Calculated properties

Calculations on Ir2NiGe (Fmmm) with r²SCAN yield an ε′(633 nm) of -3.3 and an ε″(633 nm) of 28.

With r2SCAN+rVV10 shifted to the HSE06 gap, we obtain for AsP5 (Cm, monoclinic) a RI at 589 nm (13° from the c axis) of 3.45, a refractive index at 589 nm for light polarized at 44° to a of 3.95 and a refractive index at 589 nm for light polarized along b of 3.99.

Calculations on Cs2Cd2Po2S (C2/m) with r2SCAN+rVV10 yield an electric field gradient Vzz at Cs of 5.83 ×10²¹ V/m², an EFG asymmetry (Cs) of 0.09, a modulus of the cesium nuclear quadrupole coupling e²Qq/h of 0.483 MHz, a highest NQR transition frequency for Cs of 0.103 MHz, an electric field gradient Vzz at Cd of -4.87 ×10²¹ V/m² and an EFG asymmetry (Cd) of 0.50.

Calculations on BaPdZn (P6_3/mmc, hexagonal) with r²SCAN yield a modulus of the palladium nuclear quadrupole coupling e²Qq/h of 100 MHz, a highest NQR transition frequency for Pd of 30.1 MHz, an electric field gradient Vzz at Zn of 7.74 ×10²¹ V/m², an EFG asymmetry (Zn) of 0.00, a modulus of the zinc nuclear quadrupole coupling e²Qq/h of 22.8 MHz and a highest NQR transition frequency for Zn of 6.85 MHz.

Calculations on Na3FeO3 (Cc, monoclinic) with r2SCAN+U shifted to the HSE06 gap yield a RI at 589 nm (10° from the c axis) of 1.76, a refractive index at 589 nm nearly parallel to a* of 1.78 and a refractive index at 589 nm for light polarized along b of 1.79.

Calculations on Ba4FeNbO8 (P2_1/c, monoclinic) with r2SCAN+U yield a Ba 5p orbital occupancy per atom of 5.9, a centre of gravity of the occupied Ba 5p states with respect to the top of the valence band of -11.08 eV, a Fe 3d orbital occupancy per atom of 5.8, a centre of gravity of the occupied Fe 3d states with respect to the top of the valence band of -4.73 eV, a Nb 4d orbital occupancy per atom of 2.6 and a centre of gravity of the occupied Nb 4d states with respect to the top of the valence band of -3.72 eV.

Calculations on RbCd2ScBr8 (C2/m, monoclinic) with r2SCAN+rVV10 yield a me* of 1.40 m_e.

Calculations on Th3P4-type Th3Sb4 with r2SCAN + SOC yield a r2SCAN Eg w/ SOC of 0.10 eV.

Calculations on CaCePt2As2 (P-3m1, trigonal) with r²SCAN yield a calculated electronic band gap of 0.00 eV.

With r2SCAN+rVV10, we obtain for K2TlRuCl6 (P-1, triclinic) a minimum ruthenium–chlorine bond distance d_min of 2.34 Å, a minimum thallium–chlorine bond distance d_min of 3.01 Å and a minimum potassium–chlorine bond distance d_min of 3.13 Å.

With r²SCAN, we obtain for Rb2ScNp3O12 (R-3m) a spin polarization of the density of states at the Fermi level of 99 %.

With r²SCAN, we obtain for chalcopyrite MgSiP2 an energy spacing of the two uppermost valence bands of 0.21 eV.

With r²SCAN, we obtain for Pt5CdGe (P4/mmm) an unscreened Drude plasma energy of 5.50 eV, a lowest unscreened intraband plasma energy over electric-field directions of 5.36 eV, a position of the lowest plasmon resonance of 20.71 eV, a −ε1/ε2 at 633 nm of 0.17, a total solar absorptance of an opaque surface of 34 % and a luminous transmittance of a 10 nm thick film of 17 %.

With HSE, we obtain for α-NaMnO2 (C2/m) a calculated smallest valence-to-conduction band separation at the same k-point of 3.68 eV.

With r²SCAN, we obtain for Zr6MoRu5 (Cmmm, orthorhombic) an incompressibility of 186 GPa.

With r2SCAN+rVV10, we obtain for PbAcO2Cl (I4mm) an electron eff. mass (ab plane) of 0.34 m_e and an electron effective mass along the c axis of 3.1 m_e.

With r²SCAN, we obtain for YPd2CuAl4 (R-3m, rhombohedral) a ρλ along the worst axis of 28.5 ×10⁻¹⁶ Ω m².

Calculations on Sr2ZnSn3 (P63/mmc) with r²SCAN yield a 450 nm reflectance of 55 %, a 550 nm reflectance of 54 %, a 633 nm reflectance of 55 % and a 650 nm reflectance of 55 %.

With r²SCAN, we obtain for TiMoN2 (P4/mmm, tetragonal) an ε′(633 nm) of -18 and an ε″(633 nm) of 14.

Calculations on Ba2Cu3AlGe4 (P-4m2) with r²SCAN yield a 450 nm reflectance of 46 %, a 550 nm reflectance of 42 %, a 633 nm reflectance of 40 % and a 650 nm reflectance of 41 %.

With r²SCAN, we obtain for Na3ScSi2O7 (Pnma) a r2SCAN Eg w/o SOC of 4.41 eV.

Calculations on Rh4Ir2Pd (R-3m, rhombohedral) with r²SCAN yield a minimum rhodium–iridium bond distance d_min of 2.67 Å and a closest Pd–Pd contact distance of 2.71 Å.

With r²SCAN, we obtain for CrMnAlC (P-3m1, trigonal) a partial DOS of Cr 3d states at EF per eV and Cr atom of 0.97, a partial DOS of Mn 3d states at EF per eV and Mn atom of 0.49, a partial DOS of Al 3p states at EF per eV and Al atom of 0.076 and a partial DOS of C 2p states at EF per eV and C atom of 0.046.

Calculations on CdMn2Cl6 (C2/m, monoclinic) with r2SCAN+U+rVV10 yield a distance to the convex hull of 3 meV/atom and a calculated density of 3.41 g/cc.